At the PBE level, ordered Ba₀.₅Sr₀.₅F₂ in P4/mmm, #123 (-1% isotropic strain within the (100) plane) shows a lowest optical-branch frequency at the BZ center (negative for an imaginary mode) of 102.4 cm⁻¹, an average high-frequency dielectric constant of 2.291 and a long-wavelength index of refraction (isotropic average) of 1.514.
According to PET-OMat-S (machine-learned potential), ordered Sc₀.₅In₀.₅N in R3̄m, #166 has a lowest optical-branch frequency at the BZ center (negative for an imaginary mode) of 131.2 cm⁻¹.
According to MACE-MPA-0 (machine-learned potential), Ba2CaSn3O9 in Amm2 has a lowest optical-branch frequency at the BZ center (negative for an imaginary mode) of -123.6 cm⁻¹.
According to SevenNet-l3i5 (machine-learned potential), Sn3Ge3N8 in R3 has a lowest optical-branch frequency at the BZ center (negative for an imaginary mode) of 89.46 cm⁻¹.
At the PET-OMat-S (machine-learned potential) level, In₂Zn₂Na in I4/mmm, #139 shows a lowest optical-branch frequency at the BZ center (negative for an imaginary mode) of 33.79 cm⁻¹.
According to MACE-MPA-0 (machine-learned potential), Zn₄CdAu₂Ir in R3̄m, #166 has a lowest optical-branch frequency at the BZ center (negative for an imaginary mode) of 31.97 cm⁻¹.
At the r2SCAN level, a sheet of NbWS4 (+0.8% biaxial strain in its plane) shows a lowest optical-branch frequency at the BZ center (negative for an imaginary mode) of 133.6 cm⁻¹.
At the PBEsol level, ordered AlAs₀.₅Sb₀.₅ in P3m1, #156 (+2% biaxial strain in (0001), no Poisson relaxation) shows a lowest optical-branch frequency at the BZ center (negative for an imaginary mode) of 53.68 cm⁻¹.
At the PET-OMat-S (machine-learned potential) level, CoMnMoSc in P4mm, #99 shows a lowest optical-branch frequency at the BZ center (negative for an imaginary mode) of 103.0 cm⁻¹.
According to rigid-ion Morse (force field), BaTiO3 in Amm2 (+1.5% uniaxial strain along [010]) (remark: doubtful) has a lowest optical-branch frequency at the BZ center (negative for an imaginary mode) of 185.4 cm⁻¹.
At the PET-OMat-S (machine-learned potential) level, Ga₄As₂NSb in Pm, #6 shows a lowest optical-branch frequency at the BZ center (negative for an imaginary mode) of 56.09 cm⁻¹.
According to MACE-MPA-0 (machine-learned potential), Ni₂Co₄Fe₃Si₃ in P3̄m1, #164 has a lowest optical-branch frequency at the BZ center (negative for an imaginary mode) of 73.63 cm⁻¹.